Simulation summary

Within transition-state theory on rev-vdW-DF2//r2SCAN+rVV10, tetrakis(dimethylamido)hafnium adsorbed on a full inhibitor layer of phenylphosphonic acid (bound by PhPO3H2 + OH* → PC6H5O3* + H* + H2O; 3.3 per nm²), less one molecule per cell, on a-HfO2 (6.7 OH/nm²) (A = 1.19 nm², P = 10 Pa) (remark: not checked against measurements; one patch of a glass that a learned potential made; with estimated vibrations) is found to have a log10 of the fractional coverage of physisorbed or chemisorbed intact molecules in equilibrium with the gas at 250 °C, not counting reactions of -9.0.
Within r2SCAN+rVV10, H2 adsorbed on a full inhibitor layer of N,N-dimethylaniline (bound by PhNMe2 → C8H10N* + ½ H2; 2.0 per nm²) on bare W(110) (1.48 nm² cell) is found to have a Δμ_z of the cell on adsorption, with z along the outward normal and positive meaning positive end outward of 0.01 e Å, a ΔΦ of -0.01 eV, a zero-point vibrational energy correction to E_ads of 0.05 eV and a ΔS_ads^harm at 250 °C, 1 bar of -72 J/(mol K).
Within transition-state theory on rev-vdW-DF2//r2SCAN+rVV10, H2O adsorbed on a full inhibitor layer of 1,3-dimethylimidazol-2-ylidene (bound by IMe → C5H7N2* + ½ H2; 3.8 per nm²) on bare (0001) face of ruthenium (1.57 nm² supercell) (remark: r2SCAN+rVV10 missed its lab check on layers' densities and losses; may be too slow, as its settled product isn't used) is found to have a molecular desorption activation energy from the local Arrhenius slope at 250 °C of 0.34 eV, a log10[k_des,mol (s⁻¹)] at 150 °C of 11.1, a log10[k_des,mol (s⁻¹)] at 250 °C of 11.9, a log10[k_des,mol (s⁻¹)] at 350 °C of 12.4 and a log10[k_des,mol (s⁻¹)] at 450 °C of 12.8.
Within transition-state theory on r2SCAN+rVV10, the reaction [I]* + Ru(EtCp)2 → EtCp* + [I]Ru(EtCp)* (Ru(EtCp)2 = bis(ethylcyclopentadienyl)ruthenium) at a full inhibitor layer of iodoethane (bound by EtI → C2H5* + I*; 1.7 per nm²), less one molecule per cell, on bare TiN(100) (1.78 nm² cell, gas at 10 Pa) (remark: not checked against measurements; with estimated vibrations) is found to have an Arrhenius activation energy for reaction from the adsorbed state (250 °C) of 1.89 eV, a log10 of the first-order pre-exponential factor for reaction of the adsorbed species in s⁻¹ at 250 °C of 13.5, a log10 k_fwd (k_fwd in s⁻¹, adsorbed reactant) at 250 °C of -4.7, a decadic logarithm of the reverse reaction rate constant, k in s⁻¹, at 250 °C of 5.7 and a log10 of the one-way (forward) rate per site in s⁻¹ at 250 °C, with no reverse reaction of -5.2.
The reaction F* + MoCl5 → Cl* + MoFCl4 at a full inhibitor layer of aniline (bound by aniline → aniline*; 0.9 per nm²) on fluorine-functionalized amorphous Al2O3 at a coverage of 7.2 F/nm² (A = 1.11 nm², P = 10 Pa) was studied in transition-state theory on r2SCAN+rVV10 (remark: not checked against measurements; from a constrained structure, not a true saddle; one patch of a glass that a learned potential made; the products lie above the transition state; the slab has a lower form; with estimated vibrations), where its lg(r_net / s⁻¹) per site, competing pathways excluded, T = 250 °C equals 1.6, its lg(r_net / s⁻¹) per site, competing pathways excluded, T = 400 °C equals 0.9 and its lg(r_net / s⁻¹) per site, competing pathways excluded, T = 550 °C equals 0.5.
The reaction MoCl5 → MoCl4* + Cl* at a full inhibitor layer of butylphosphonic acid (bound by BuPO3H2 + OH* → PC4H10O3* + H2O; 1.4 per nm²) on a-WO3 with 4.1 OH/nm² (W native oxide model) (1.46 nm² supercell) was studied in HSE06-D3(BJ)//r2SCAN+rVV10 (remark: not checked against measurements; from a constrained structure, not a true saddle; one patch of a glass that a learned potential made; the top may be a constrained point on the way into the layer), where its apparent activation energy relative to the separated reactants equals -0.42 eV and its shift of the transition-state energy by the inhibitor, inhibited less uninhibited surface, each at its best site equals 0.53 eV.
The initial uptake of (cyclopentadienyl)trimethoxohafnium with no inhibitor on bare Cu(111) surface versus the β-Si3N4(0001) surface with 6.0 OH per nm² and 6.0 NH per nm² (precursor supplied at 10 Pa) was studied in transition-state theory on rev-vdW-DF2//r2SCAN+rVV10 (no better than guessing on published processes) (remark: this method missed its lab check on sticking probabilities; first steps on ideal surfaces, not a film's selectivity; the slab has a lower form; this approach missed its lab check on selectivity), where its decimal log of the ratio of uptake rates on Cu(111) and on OH-terminated Si3N4 at 150 °C equals -7.1 and its decimal log of the ratio of uptake rates on Cu(111) and on OH-terminated Si3N4 at 250 °C equals -5.7.
Within transition-state theory on rev-vdW-DF2//r2SCAN+rVV10, the reaction OMe* + HfCl4 → Cl* + HfCl3(OMe) on (101)-oriented α-cristobalite SiO2 capped with 4.9 OCH3 per nm² of surface (A = 1.63 nm², P = 10 Pa) (remark: this method missed its lab check on sticking probabilities) is found to have a lg(r_net / s⁻¹) per site, competing pathways excluded, T = 150 °C of -9.5, a lg(r_net / s⁻¹) per site, competing pathways excluded, T = 250 °C of -8.0, a lg(r_net / s⁻¹) per site, competing pathways excluded, T = 350 °C of -7.0 and a lg(r_net / s⁻¹) per site, competing pathways excluded, T = 450 °C of -6.3.
The reaction Mo(PhEt)(PhEt·H)* + H2 → MoH(PhEt)* + PhEt·H2 on β-Si3N4(0001) with 6.0 OH and 6.0 NH per nm², carrying the product of O-H* + Mo(PhEt)2 → O-Mo(PhEt)(PhEt·H)* (1.50 nm² supercell) was studied in r2SCAN+rVV10 (remark: the reference surface relaxed to a lower form; the slab has a lower form; the surface rearranged as it relaxed), where its length of the new Mo-H bond in the product equals 1.71 angstrom.
Within r2SCAN+rVV10, the reaction C6H9* + H2 → hexyne + H* at a full inhibitor layer of 3-hexyne (bound by hexyne → C6H9* + ½ H2; 3.4 per nm²) on bare (0001) face of cobalt (1.47 nm² supercell) (remark: this method missed its lab check on layers' densities and losses; a higher saddle may lie on the way; a lower path may exist) is found to have an apparent activation energy relative to the separated reactants of -0.26 eV and a max ΔE‡ from a minimum on the path of 0.27 eV.
HfCl4 adsorbed on a full inhibitor layer of 1-hexene (bound by BuCHCH2 → C6H11* + ½ H2; 2.7 per nm²), less one molecule per cell, on bare (111) face of copper (1.48 nm² supercell) was studied in r2SCAN+rVV10 (remark: the inhibitors move aside, over an unknown barrier), where its shortest adsorbate–surface Hf–Cu distance (Hf of the adsorbate, Cu of the surface) equals 2.76 angstrom, its vertical distance of the precursor's Hf above the undisturbed layer's highest heavy atom equals -2.7 angstrom and its net Bader charge of the adsorbed molecule equals -0.35 e.
Within transition-state theory on r2SCAN+rVV10, the reaction Hf(NMe2)4 → C8H23HfN4* + H* (by C-H scission; Hf(NMe2)4 = tetrakis(dimethylamido)hafnium) at a full inhibitor layer of (dimethylamino)trimethylsilane (bound by SiMe3(NMe2) → SiC5H14N* + H*; 2.7 per nm²) on clean CoSi2(111) terminated by a Si-Co-Si trilayer (A = 1.10 nm², P = 10 Pa) (remark: not checked against measurements; from a constrained structure, not a true saddle; with estimated vibrations) is found to have a log10 of the first-order pre-exponential factor for reaction of the adsorbed species in s⁻¹ at 250 °C of 6.5 and a log10 k_fwd (k_fwd in s⁻¹, adsorbed reactant) at 250 °C of -30.7.